DFT results

Compound & Symmetry & Case & Method & Remark & Result \\
\hline
Pb2SSe2Sn & P-3m1 & +2% (10-10) biaxial strain & vdW-DF2 & - & volume 32.2 Å³/atom \\
Ag2CuS4Sn & Fmm2 & - & hybrid DFT (HSE06) & - & computed band gap 0.00 eV \\
In5P2AsSb2 & R3m & - & MACE-MPA-0 (machine-learned potential) & - & volume 30.8 Å³/atom \\
ordered LiTlS0.5Te1.5 & C2 & - & hybrid DFT (HSE06) & - & computed band gap 1.35 eV \\
P2ScTi2Zr & I4mm & - & PET-OMat-S (machine-learned potential) & - & lowest optical phonon at the zone centre (negative if imaginary) 161.7 cm⁻¹ \\
Ga2O6Zn3 & R3m & - & DFT-PBEsol & - & lowest optical phonon at the zone centre (negative if imaginary) 55.43 cm⁻¹ \\
Al5Mg & P-6m2 & - & DFT-PBEsol & - & volume 17.2 Å³/atom \\
Br6Cs2NaSb & Fm-3m & - & DFT-PBEsol & without LO-TO splitting & top optical phonon 172 cm-1 \\